Calculated properties

AlGa3P4 (#215), O_i, ordered compound, μi set to the pure elements | r²SCAN with HSE06 band edges (remark: a lower state may be missing; not checked against measurements) | formation energy with Fermi level in mid gap: -1.81 eV | most stable charge with Fermi level in mid gap: 0.00 e
HZO (#4), Ag_Zr, ordered compound, μi set to the pure elements | HSE06 (remark: a hybrid suits this metal reservoir poorly; not checked against measurements) | formation energy with Fermi level in mid gap: 10.72 eV | most stable charge with Fermi level in mid gap: -3 e | formation energy with Fermi level at valence band top (charge +1): 12.19 eV | formation energy with Fermi level at valence band top (charge -1): 14.76 eV | formation energy with Fermi level at valence band top (charge -2): 16.52 eV | formation energy with Fermi level at valence band top (charge -3): 19.33 eV
Ge4Se3S (P-1), Nb on Ge's site, an ordered alloy, on the 2i site with 1 S + 2 Se neighbours at a mean 2.53 Å, with the pure elements as reservoirs | r²SCAN+rVV10 with HSE06 band edges (remark: not checked against measurements) | formation energy with Fermi level in mid gap: -0.11 eV | most stable charge with Fermi level in mid gap: 0.00 e
cubic SrTiO3 (Pm-3m), Ag on Ti's site, with the pure elements as reservoirs | r²SCAN with HSE06 band edges (remark: not checked against measurements) | formation energy with Fermi level in mid gap: 11.42 eV | most stable charge with Fermi level in mid gap: -1 e
rhombohedral BTO, W_i, atoms exchanged with reservoirs of the pure elements | r²SCAN with HSE06 band edges (remark: a lower state may be missing; an unsure finite-size correction; the guest may have taken a host atom's site; not checked against measurements) | formation energy with Fermi level in mid gap: 1.42 eV | most stable charge with Fermi level in mid gap: 6 e
α-bismuth(III) selenide, As_Se, at the 6c position, 3 × Bi at ⟨d⟩ = 2.85 Å, Δμ = 0 for every species exchanged, relative to its elemental phase | HSE06 (remark: not checked against measurements) | formation energy with Fermi level in mid gap: 1.26 eV | most stable charge with Fermi level in mid gap: -1 e | formation energy with Fermi level at valence band top (charge -1): 1.68 eV
Ge4SeS3 (#2), Ca_Ge, chemically ordered alloy, 2i position bonded to 3 sulfur atoms at 2.44 Å on average, referenced to the pure elemental phases | rev-vdW-DF2 with HSE06 band edges (remark: not checked against measurements) | formation energy with Fermi level in mid gap: -3.21 eV | most stable charge with Fermi level in mid gap: 0.00 e
InAl3P4 (P-43m), Ge on Al's site, an ordered alloy, with the pure elements as reservoirs | HSE06 (remark: not checked against measurements) | formation energy with Fermi level in mid gap: 1.56 eV | most stable charge with Fermi level in mid gap: 1 e | formation energy with Fermi level at valence band top (charge +1): 0.35 eV | formation energy with Fermi level at valence band top (charge 0): 2.46 eV
AlInP2 (#115), Pt_In, atoms exchanged with reservoirs of the pure elements | HSE06 (remark: a hybrid suits this metal reservoir poorly; not checked against measurements) | formation energy with Fermi level in mid gap: 1.48 eV | most stable charge with Fermi level in mid gap: -1 e | formation energy with Fermi level at valence band top (charge +1): 1.10 eV | formation energy with Fermi level at valence band top (charge 0): 1.56 eV | formation energy with Fermi level at valence band top (charge -1): 2.62 eV | formation energy with Fermi level at valence band top (charge -2): 4.27 eV
bromellite (beryllia), Au_i, atoms exchanged with reservoirs of the pure elements | rev-vdW-DF2 with HSE06 band edges (remark: a lower state may be missing; not checked against measurements) | formation energy with Fermi level in mid gap: 12.47 eV | most stable charge with Fermi level in mid gap: 1 e
ZnMgO2 (#26), Br_O, ordered alloy, Wyckoff position 2a, neighbors: 2 Mg + 2 Zn, mean distance 1.98 Å, elemental reservoirs | HSE06 (remark: not checked against measurements) | formation energy with Fermi level in mid gap: 2.14 eV | most stable charge with Fermi level in mid gap: 1 e | formation energy with Fermi level at valence band top (charge +1): 0.21 eV
Al8SbAs7 (#216), F_Sb, ordered compound, μi set to the pure elements | HSE06 (remark: not checked against measurements) | formation energy with Fermi level in mid gap: -2.04 eV | most stable charge with Fermi level in mid gap: 0.00 e | formation energy with Fermi level at valence band top (charge +2): -3.30 eV | formation energy with Fermi level at valence band top (charge 0): -2.04 eV